Computed values

[DFT-r2SCAN] Rh2Si (#62), Co2Si prototype, b < a < c setting, [001] tensile loading, other stresses relaxed to zero: true stress at 15% tensile strain = 11.0 GPa, true stress at 17.5% tensile strain = 11.2 GPa, true stress at 20% tensile strain = 11.2 GPa, true stress at 22.5% tensile strain = 11.0 GPa
[transition-state theory on RPBE with PBEsol's prefactor] isolated Pb adatom on Pd(111) (remark: the same calculation in r2SCAN+rVV10 missed its lab check on barriers; the slab's magnetism may be an artefact; only a scale, as the barrier is under 3 kT): hop frequency per pathway in the easiest direction at 250 °C = 1.3e+11 s⁻¹, hop frequency per pathway in the easiest direction at 400 °C = 2.2e+11 s⁻¹
[DFT-HSE06] zinc-blende gallium arsenide, As-site Sn, charge 0, spin 1/2, about C1 symmetry, nucleus: Ga with 3 As at 2.45 to 2.46 Å and 1 Sn at 2.54 Å, 2.54 Å from the atom with the most spin (remark: probably depends on the cell's size; sensitive to the k-mesh): net spin within the atom's Voronoi cell = 0.001 electrons, l = 0 projected spin population in the atom's PAW sphere = -0.003 electrons, l = 1 component of the spin population in the atom's PAW sphere = -0.004 electrons, d-orbital spin population in the atom's PAW sphere = 0.005 electrons
[r²SCAN-D4/SMD//B3LYP-D4 with no outer waters] aqueous-phase reaction of [Cd(H3SiO4)(H2O)5]⁺ with H3SiO4⁻ giving [Cd(H3SiO4)2(H2O)4] + H2O, ligand, in any protonation state: silicate (remark: the same calculation in ωB97M-V/SMD missed its lab check; the method's mean absolute error on like measurements is 10.1 log units): log stability constant (log₁₀ K) at 25 °C = 8.9
[harmonic transition-state theory on RPBE//rev-vdW-DF2] reaction Ni(Cp)* → Ni* + (Cp)* on Al-terminated NiAl(100) (remark: a much lower path may exist; the saddle is mainly another motion than the bond's breaking): log10 of the forward rate coefficient in s⁻¹ at 200 °C = 1.0, log10 of the forward rate coefficient in s⁻¹ at 300 °C = 3.0, log10 of the forward rate coefficient in s⁻¹ at 400 °C = 4.4, 300 °C reverse rate constant per site at unit coverages, log10(k/s⁻¹) = 5.1
[r²SCAN+rVV10] N2O adsorbed on fluorinated rutile SnO2(110), with 4.7 terminal F and 4.7 bridging F per nm², coverage 0.78 per nm², intact: smallest interatomic distance between non-bonded adsorbate N and surface Sn atoms = 3.55 Å, largest Δr(N–O) upon adsorption = -0.007 Å, maximum change in N–N bond length upon adsorption = 0.000 Å
[transition-state theory on r²SCAN+rVV10] lone Zn adatom on stepped Ir(111) at the B step (triangular microfacet) (remark: this method missed its lab check on barriers; the program warned about an electronic state): per-path rate constant for adatom hopping on the terrace at 25 °C = 3.9e+09 s⁻¹, per-path rate constant for adatom hopping on the terrace at 100 °C = 1.4e+10 s⁻¹, per-path rate constant for adatom hopping on the terrace at 250 °C = 5.9e+10 s⁻¹
[DFT-PBEsol] H at the Σ27 (115)[1-10] symmetric tilt grain boundary in fcc Cu, one solute atom per 1.00 nm² (remark: the same calculation in r2SCAN missed its lab check): E_seg,min (from a bulk Cu interstitial site, negative if bound) = -0.13 eV
[HSE06 on r²SCAN geometries] amorphous Ga-Zn oxide (Ga:Zn = 2:1), O atom (bonded to 1 Ga and 3 Zn; 3.76 Å from the defect) at interstitial H (charge +1; as a hydroxyl; nearest metals Ga at 2.3 Å, Zn at 2.6 Å, Zn at 2.6 Å, Ga at 3.1 Å and Zn at 3.1 Å) (remark: such values missed their lab check; a learned potential made the glass): ¹⁷O quadrupole coupling C_Q (eQV_zz/h) = 4.03 MHz
[DFT-PBEsol] interstitial H at the Σ5 (310)[001] symmetric tilt grain boundary in rock-salt TiN, one solute per 0.57 nm² of boundary area (remark: not checked against measurements): minimum segregation energy over all sites, referenced to an interstitial site in bulk TiN (negative = attractive) = -2.33 eV
[LAK with a full core hole on r²SCAN geometries] In-Ga-O in the amorphous phase (In:Ga at. ratio 2:1), O atom (neighbours Ga at 1.86 Å (which has 4 O), Ga at 1.90 Å (5 O), In at 2.28 Å (6 O), In at 2.45 Å (6 O)), melt-quench model no. 2, without defects, 1 eV smearing, energy calibration from the experimental ZnO peak position (remark: such values missed their lab check; a learned potential made the glass): O K-edge XANES onset energy at σ = 0.25 Mb = 532.52 eV, center of mass of the O K-edge XAS spectrum between 528 and 548 eV = 538.58 eV, energy of the 1st of 2 peaks in the oxygen K-edge X-ray absorption spectrum = 534.8 eV, hν at the 2nd of 2 O K-edge absorption maxima = 538.6 eV
[BEEF-vdW on rev-vdW-DF2 geometries] clean Ta(110) single-crystal surface, ordered monolayer of the carboxylic acid C12H24O3 (R-COOH → RCOO* + ½ H2, R = 11-hydroxyundecyl), 4.35 molecules per square nanometre, with 1 in the computational cell (remark: not checked against measurements): substrate work function before coating = 5.01 eV
[DFT-PBEsol] m-phase Hf0.5Zr0.5O2 (P21/c) containing magnesium at 6.25% and niobium at 12.5% of all cations, 0 GPa, Hf13Zr13Nb4Mg2O64 quasirandom supercell, single configuration (remark: not checked against measurements): mean high-frequency relative permittivity = 5.26
[DFT-HSE06] substitutional In on an Al site near the amorphous Al2O3/amorphous InGa3Zn2O8 interface, 0.9 Å into the amorphous Al2O3 from interface 1, at a site bonded to 6 O, Fermi level at the VBM of amorphous InGa3Zn2O8, against tetragonal In and fcc Al (remark: one site in one model; a hybrid's energy for a metal is a doubtful reference; not checked against measurements): E_form(q = 0) = 3.91 eV
[transition-state theory on HSE06-D3(BJ)//r²SCAN+rVV10 with a CCSD(T) cluster correction] NH2-terminated α-cristobalite SiO2(101) at 4.9 NH2 nm⁻², etch step (*O)3SiF + HF(g) → (*O)2SiF2 + *OH (HF breaking the Si-O back bond), cell area 1.63 nm² (remark: r2SCAN+rVV10 missed its lab check on barriers; the surface is metastable, as it has a lower form): log base 10 of the number of barrier crossings per second per open site from the gas at 25 °C and 1 Torr = -14.8, log base 10 of the number of barrier crossings per second per open site from the gas at 250 °C and 1 Torr = -7.4, log base 10 of the number of barrier crossings per second per open site from the gas at 600 °C and 1 Torr = -3.4, log10 of the rate constant in s⁻¹ for passage from the adsorbed state through the TS at 25 °C = -14.5, log10 of the rate constant in s⁻¹ for passage from the adsorbed state through the TS at 250 °C = -3.0, log10 of the rate constant in s⁻¹ for passage from the adsorbed state through the TS at 600 °C = 3.1
[B3LYP-D4/C-PCM with no outer waters] [LaBr(H2O)7]2+ (solvent: water), CN = 8, square antiprismatic, total spin 0: oxygen–hydrogen bond length for the most positive hydrogen = 0.970 Å, zero-point energy (ZPE) = 434.1 kJ/mol, co-ordination number of the lanthanum centre = 8
[PBEsol on r²SCAN geometries] Nb2N (P-31m), Ga on Nb's site, rich limits set by the pure elements or spontaneous vacancies, ignoring other compounds (remark: not checked against measurements): dissolution energy of Ga from bulk Ga (Nb-rich) = 2.27 eV, dissolution energy of Ga from bulk Ga (N-rich) = 0.66 eV
[PBEsol ΔSCF on r²SCAN+rVV10 geometries] bare β-Si3N4(0001), N atom (bonded to 2 C and Sn, and to Si of the surface; one of 2 alike) of intact adsorbed Sn(NMe2)4, coverage 0.67 per nm² (remark: its lab check passed, but had no case like this; the surface is metastable, as it has a lower form): EB(N 1s) (adsorbate-free surface E_vac = 0, calibrated to one experimental line) = 405.16 eV, N 1s CLS relative to the substrate component = 2.35 eV
[DFT-r2SCAN] substitutional N on an O site near the amorphous SiO2/amorphous InGaZnO4 interface, at a depth of 0.8 Å in amorphous InGaZnO4 from interface 1, with 1 Ga, 1 In and 1 Si nearest neighbors (remark: one site in one model; includes a wider rearrangement of the stack; not converged with the cell's size; the same calculation in HSE06 missed its lab check): defect effective U parameter centered on charge state +2 = -0.58 eV, defect effective U parameter centered on charge state +1 = -0.33 eV
[r²SCAN+rVV10] unsupported 5-cation-layer (111) slab cleaved from ferroelectric o-Hf0.5Zr0.5O2 (Pca21), polar axis c, Hf and Zr in alternate planes, with 1 × (O replaced by N on the positive face and H⁺ added on the negative face) per 45 Å² cell (remark: not checked against measurements): shear surface stress abs(f12) (axis 1 along the 7.14 Å lattice vector) = 0.29 N/m
[r²SCAN+rVV10//rev-vdW-DF2] reaction Co(CO)3(NO)(g) → Co(s) + 3 CO(g) + NO(g) (remark: this method missed its lab check, putting depositions too far uphill): electronic contribution to the reaction energy = 3.62 eV, ΔG_rxn (200 °C, each gas at 1 bar) = 1.41 eV, ΔG_rxn (300 °C, each gas at 1 bar) = 1.00 eV, ΔG_rxn (400 °C, each gas at 1 bar) = 0.59 eV
[HSE06 on r²SCAN geometries] non-crystalline In–Ga–Zn oxide with [In]:[Ga]:[Zn] = 2:1:1, O atom (bonded to 1 Ga and 2 Zn; 3.41 Å from the defect) at interstitial H (charge +1; as a hydroxyl; nearest metals Zn at 2.6 Å, In at 2.7 Å, In at 3.0 Å, In at 3.0 Å and In at 3.0 Å) (remark: such values missed their lab check; a learned potential made the glass; includes a lasting rearrangement of the glass): ¹⁷O quadrupole coupling C_Q (eQV_zz/h) = 5.40 MHz
[HSE06+rVV10 on r²SCAN+rVV10 geometries] V/GaS monolayer with one upper-face S monovacancy (one V atom, no substrate) (remark: not checked against measurements): permeation barrier across the sheet, referenced to the lowest-energy site = 2.57 eV
[DFT-r2SCAN] non-crystalline In–Ga–Zn oxide with [In]:[Ga]:[Zn] = 3:1:1, In atom (bonded to 5 O; 2.89 Å from the defect) at an O vacancy holding one H (charge +1; as H on metal; the missing O was bonded to 3 In and 1 Zn; nearest metals In at 2.1 Å, In at 2.2 Å, Zn at 2.2 Å, In at 2.4 Å and Ga at 2.9 Å) (remark: such values missed their lab check, which had only other elements; a learned potential made the glass): ¹¹⁵In nuclear quadrupole coupling constant (C_Q) = 191 MHz, EFG asymmetry parameter η = 0.07